With r²SCAN, we obtain for Gd6TeO12 (R-3) a shear modulus μ of 70 GPa and an E of 181 GPa.
With r2SCAN+rVV10, we obtain for Sc3Co2In4 (P-6) a shear modulus μ of 54 GPa and an E of 136 GPa.
With r2SCAN+U+rVV10, we obtain for Ni3V2O8 (Cmce) a shear modulus μ of 72 GPa and an E of 185 GPa.
With r2SCAN+rVV10, we obtain for TlBiP2Se6 (P2_1/c) a shear modulus μ of 13 GPa and an E of 33 GPa.
Calculations on Hf2NbIn (Cmcm) with r²SCAN yield a shear modulus μ of 51 GPa and an E of 134 GPa.
With r2SCAN+U, we obtain for rutile FeF2 (P4_2/mnm) a shear modulus μ of 34 GPa and an E of 93 GPa.
Calculations on U2Ru3P (R-3m) with r²SCAN yield a shear modulus μ of 63 GPa and an E of 172 GPa.
With r²SCAN, we obtain for CaTaO2N (Pmc2_1) a shear modulus μ of 106 GPa and an E of 263 GPa.
With r²SCAN, we obtain for Y6In3O2 (I4/mmm) a shear modulus μ of 33 GPa and an E of 86 GPa.
Calculations on Ti7WN8 (Fm-3m) with r²SCAN yield a shear modulus μ of 190 GPa and an E of 473 GPa.
Calculations on 2H-AuAlO2 with r²SCAN yield a shear modulus μ of 78 GPa and an E of 205 GPa.
With r2SCAN+rVV10, we obtain for Cd3In2Se6 (R3) a shear modulus μ of 14 GPa and an E of 37 GPa.